PBEsol, harmonic run on CaFe4As12 skutterudite finished: PBEsol frequency of the lowest zone-center optical mode (imaginary given as negative) = 97 cm-1, GGA-PBEsol frequency of the top Gamma-point phonon excluding the LO shift = 310 cm-1, lowest phonon frequency at cell-doubling q-points (PBEsol, negative if imaginary) = 76 cm-1, most negative phonon frequency (PBEsol, 0 if no imaginary modes) = 0 cm-1, maximum lattice vibrational frequency at the PBEsol level = 310 cm-1, ⟨ωph⟩ from PBEsol = 191 cm-1
DFT (r2SCAN) run on PbZr2O2 [I4/mmm] finished: bulk modulus = 133 GPa